hybrid DFT (HSE06) predicts that the As_P^0 defect (site 2 of 6) in In2Ga2P3As (space group Pm, no. 6) (32-atom cell, from the pure elements) has a formation energy of 0.00 eV. DFT (r2SCAN) predicts that a neutral Se vacancy in La4As3Se (space group P2/c) (32-atom cell, from the pure elements) has a formation energy of 5.25 eV. hybrid DFT (HSE06) predicts that the N_i^0 defect in Ta5V5Si6 (space group Amm2, no. 38) (32-atom cell, from the pure elements) (remark: doubtful: it includes the strain energy of another functional's geometry) has a formation energy of -3.27 eV. r²SCAN+rVV10 predicts that the V_S^0 defect in MgCdSTe (space group I212121, no. 24) (32-atom cell, from the pure elements) has a formation energy of 3.58 eV.